1. W diffusion in Mo (bulk): r2SCAN meta-GGA (remark: this method missed its lab check) migration barrier of the pair of substitutional W and a vacancy on Mo sites 1.65 eV